When AgCuAl (space group Ama2) is calculated with r2SCAN+SOC, the E_f is -0.1 eV per atom.
We ran revTPSS on SnGe3Se3Te (space group Pm) (remark: doubtful: it includes the strain energy of another functional's geometry) and found that its E_f is -0.2 eV per atom.